Simulation summary

- cubic Co8Fe4SnSi3 (cobalt iron tin silicide) (space group No. 221): WC near-Fermi-level density of states (DOS, window half-width ≈ 0.4 eV) 1.100 states/eV per atom, spin polarization around the Fermi energy -64.18 %, maximum spin magnetic moment on a single atom 2.754 Bohr magnetons
- rhombohedral As2B7N3Sb2 (space group No. 160): GGA-PBEsol near-Fermi-level density of states (DOS, window half-width ≈ 0.4 eV) 0.141 states/eV per atom
- monoclinic Pd-Zn compound Pd3Zn8 (space group No. 12): GGA-PBEsol near-Fermi-level density of states (DOS, window half-width ≈ 0.4 eV) 0.258 states/eV per atom
- orthorhombic Ba-Zn-Ag-Al compound Ba4ZnAg2Al (space group No. 25), Pmm2 order with 0% unlike pairs: GGA-PBEsol near-Fermi-level density of states (DOS, window half-width ≈ 0.4 eV) 0.853 states/eV per atom, total energy minus that of the Pmm2 configuration in which 50% of pairs are unlike 1.509 meV/atom
- orthorhombic Nb2WHfO8 (niobium tungsten hafnium oxide) (space group No. 65): GGA-PBEsol near-Fermi-level density of states (DOS, window half-width ≈ 0.4 eV) 0.463 states/eV per atom, Hill-averaged shear modulus G_H 93.96 GPa, Hill-averaged Young's modulus 250.7 GPa, Voigt-Reuss-Hill Poisson ratio ν_VRH 0.334, isotropic aggregate V_P 6.876 km/s, transverse sound velocity v_t of the polycrystalline aggregate 3.433 km/s
- MnFeGe2 (space group P4/mmm), P4/mmm order with 33% unlike pairs: GGA-PBEsol near-Fermi-level density of states (DOS, window half-width ≈ 0.4 eV) 0.805 states/eV per atom, spin polarization around the Fermi energy -31.59 %, maximum spin magnetic moment on a single atom 0.771 Bohr magnetons, total energy minus that of the P4/mmm configuration in which 67% of pairs are unlike 3.886 meV/atom
- NbS2 (space group P-6m2), +1.5% shear strain between [11-20] and [1-100]: rev-vdW-DF2 near-Fermi-level density of states (DOS, window half-width ≈ 0.4 eV) 0.709 states/eV per atom, elastic strain energy 0.775 meV/atom, σ_shear 0.873 GPa
- trigonal TiPtSe4 (titanium platinum selenide) (space group No. 164), on the lattice of TiPtS4: optB88-vdW near-Fermi-level density of states (DOS, window half-width ≈ 0.4 eV) 0.306 states/eV per atom
- tetragonal Co-Zn-Ga compound Co9ZnGa2 (space group No. 123), -4.5% biaxial strain in the (001) plane: TM (remark: doubtful: the cells may be in different spin or electronic states, so their differences needn't come from the stated change) near-Fermi-level density of states (DOS, window half-width ≈ 0.4 eV) 1.228 states/eV per atom, spin polarization around the Fermi energy -77.12 %
- rhombohedral Cu2STe (space group No. 160), at 4.5 GPa: HSE near-Fermi-level density of states (DOS, window half-width ≈ 0.4 eV) 0.490 states/eV per atom
- SrCoPdO6 (space group P-31c): BEEF-vdW near-Fermi-level density of states (DOS, window half-width ≈ 0.4 eV) 0.595 states/eV per atom, spin polarization around the Fermi energy -67.08 %, maximum spin magnetic moment on a single atom 1.171 Bohr magnetons, energy relative to the P312 ordering -0.602 meV/atom
- tetragonal Fe-Pt-Pd compound FePt3Pd12 (space group No. 123), at 10 GPa: r²SCAN near-Fermi-level density of states (DOS, window half-width ≈ 0.4 eV) 1.144 states/eV per atom, spin polarization around the Fermi energy -20.04 %, maximum spin magnetic moment on a single atom 3.465 Bohr magnetons
- IrSb3Se3S5 (space group Cm): r2SCAN-L near-Fermi-level density of states (DOS, window half-width ≈ 0.4 eV) 0.413 states/eV per atom
- trigonal C5Si5Sn6 (space group No. 156): r²SCAN near-Fermi-level density of states (DOS, window half-width ≈ 0.4 eV) 0.159 states/eV per atom
- orthorhombic Ta-Cr compound Ta11Cr (space group No. 65), +1.6% biaxial strain in the (100) plane: vdW-DF3-opt1 near-Fermi-level density of states (DOS, window half-width ≈ 0.4 eV) 1.276 states/eV per atom
- monoclinic Al4GeRu6Si (space group No. 12), +0.5% uniaxial strain along [100]: DFT-LDA near-Fermi-level density of states (DOS, window half-width ≈ 0.4 eV) 0.573 states/eV per atom